{"formula": "amorphous InGaO_x (In/Ga = 3/1)", "case": "In atom (neighbours O at 2.16, 2.18, 2.21, 2.29, 2.39 and 2.60 Å; H at 1.84 Å; nearest metal In at 3.28 Å; 1.84 Å from the defect) at interstitial H (charge -1; as H on metal; nearest metals In at 1.8 Å, In at 2.1 Å, In at 2.3 Å, In at 2.8 Å and In at 3.5 Å)", "xc": "HSE06 on r2SCAN geometries", "remark": "such values missed their lab check, which had only other elements; a learned potential made the glass; usually not the lowest form at this charge; the sign means little, as η is near 1", "quadrupole coupling constant C_Q of ¹¹⁵In [MHz]": 237, "η_Q": 0.90}